crystal	lab value	functional	bulk modulus [GPa]
cubic perovskite yttrium orthoaluminate	YAlO3 (GdFeO3-type perovskite, Pnma): bulk modulus = 192 GPa (isothermal, from high-pressure compression)	DFT-r2SCAN	225